Simulation summary

Formula & Space group & System & Method & Result \\
\hline
TaNb3AsSb3 & Pmm2 & - & OFR2 & density of electronic states g(E) within roughly 0.2 eV on either side of the Fermi level 0.238 states/eV per atom \\
V$_{2}$Co & I4/mcm & - & vdW-DF-cx & volume 12.3 Å^3/atom \\
SrCuGe & P6$_{3}$/mmc & (11-20) biaxial strain, ε = -0.8% & PBEsol & volume 22.6 Å^3/atom \\
ZnCdO$_{2}$ & P4/mmm & +3.6% uniaxial strain parallel to [001] & MACE-MPA-0 (machine-learned potential) & energy relative to the unstrained structure 5.525 meV per atom; uniaxial stress (tension positive) 3.916 GPa \\